{"formula": "N(CH3)2* on Pt(111)", "xc": "RPBE//rev-vdW-DF2", "remark": "the same calculation in rev-vdW-DF2 missed its lab check", "ΔE_form with CH4, NH3 and H2 gases as the energy reference [eV]": 2.89}
{"formula": "V_O–Al complex (2 Al in place of 2 Hf adjacent to the vacancy) near the HfO2/SiO2 interface (both amorphous)", "case": "1.2 Å from interface 1 on the amorphous HfO2 side", "xc": "HSE06", "remark": "one site in one model; this method missed its lab check", "177Hf isotropic hyperfine interaction at the main spin-bearing atom, charge state -1 [MHz]": 73.2}
{"formula": "pristine (0001) facet of Re", "case": "ordered monolayer of the amine C6H7N (R-NH2 → RNH2*, R = phenyl), 3.81 molecules/nm², 2 per cell", "xc": "optB88-vdW on rev-vdW-DF2 geometries", "remark": "not checked against measurements; noisy by about 0.05 eV", "WF of the uncoated surface [eV]": 5.25}
{"formula": "low quartz (silicon dioxide)", "case": "(Sn_Si–Ge_Si) defect complex, total magnetization (μB): 1 for q = -1, 0 for q = -2", "xc": "DD-r2SCAN", "remark": "the same atoms are lower as another defect; such values missed their lab check", "Franck–Condon shift dFC in charge state -1, from the geometry of charge state -2 [eV]": 1.58, "SHR in charge state -1, from the geometry of charge state -2": 51, "effective vibrational quantum ħΩ at charge -1 along the generalized coordinate Q between charge states -1 and -2 [meV]": 26, "Franck–Condon shift dFC in charge state -2, from the geometry of charge state -1 [eV]": 1.60, "SHR in charge state -2, from the geometry of charge state -1": 50, "effective vibrational quantum ħΩ at charge -2 along the generalized coordinate Q between charge states -1 and -2 [meV]": 27}